GaN (gallium nitride), defect pair of Ge on the Ga site and Fe on the Ga site, charge 0, spin 2, about C1 symmetry, nucleus: Fe with 4 N at 2.02 to 2.10 Å, part of the defect and with the most spin by DD-PBE0 on HSE06 geometries (remark: transition-metal guests' couplings missed their lab check; the orbital term is left out, and may be large) → A_iso(⁵⁷Fe) -13.6 MHz, axial component T of the ⁵⁷Fe hyperfine tensor (A∥ = a_iso + 2T) 5.58 MHz